Compound  Space group  Case  Functional  Result  experimental value
Sn5Ge11  Pmm2  Ga substituting for Sn (site 1 of 3), 1 in 10  DFT-PBEsol  ΔE_sub -0.02 eV  -
(0001) dhcp aluminium surface  -  16.2 Å film  DFT-r2SCAN  vacuum work function 4.10 eV  Al (Fm-3m): work function 4.08 eV (approximate, electrode metal)